formula, space group, case, theory, remark, spin population summed over all C atoms [electrons], spin population summed over all Cl atoms [electrons], spin population summed over all Si atoms [electrons], spin population summed over all Ti atoms [electrons]
4H-SiC, P63mc, "chlorine-for-carbon substitution complexed with a titanium-for-silicon substitution, 4H, Q = +1, total spin S = 1, k-site C and k-site Si, approximate Cs site symmetry", r2SCAN on HSE06 geometries, the ground state is unsure, 0.37, 0.06, 0.88, 0.70